DFT results

compound  space group  method  r²SCAN mean coefficient of linear thermal expansion (CLTE) between 300 and 1000 K [ppm/°C]  constant-volume thermal pressure coefficient at room temperature from the r2SCAN functional [MPa/K]  average Grüneisen parameter at room temperature (r2SCAN)  mean linear thermal expansion coefficient at room temperature from r2SCAN [ppm/°C]
Cd<sub>4</sub>Te<sub>3</sub>Se  P-43m, #215  r2SCAN+rVV10, quasi-harmonic to first order  4.7  0.59  0.49  4.4